Simulation summary

Task: estimate the r2SCAN result for the (10-11) surface of Li6CuGa2 in R-3m.
Answer: electron work function 3.1 eV

Task: estimate the r2SCAN result for the (520) surface of Mg3Ru2 in P4132.
Answer: electron work function 3.6 eV

Q: What does r2SCAN give for the (110) facet of LaFe9Si4 in I4/mcm, #140?
A: The electron work function is 3.5 eV.

Task: estimate the r2SCAN result for the (11-3) facet of Cu13Ga2 in P-1, #2.
Answer: electron work function 4.8 eV

Task: estimate the r2SCAN result for the (210) surface of Mn2Ga5 in P4/mbm.
Answer: electron work function 4.4 eV

Task: estimate the r2SCAN result for the (105) facet of Fe2Co in I4/mmm, #139.
Answer: electron work function 4.4 eV

Task: estimate the r2SCAN+rVV10 result for the (10-12) facet of In2BiSe in P-3m1, #164.
Answer: electron work function 4.7 eV

Q: What does r2SCAN give for the (170) surface of Zr2CuGe4 in Cmcm?
A: The electron work function is 4.3 eV.